DFT results

With PBEsol, we obtain for monoclinic Y-Sc-Pt-Pd compound Y2ScPt6Pd3 (space group C2/m, no. 12) (remark: without LO-TO splitting) a highest Γ-point phonon frequency of 226 cm^-1.